Simulation summary

At the r2SCAN0 level, Os2 Si3 in Pbcn, No. 60 shows an energy of formation of -0.6 eV/atom. As measured, it has a formation enthalpy of -49.5 kcal/mol (298 K). At the RPBE level, CuMnO2 in C2/m shows an energy of formation of -1.1 eV/atom.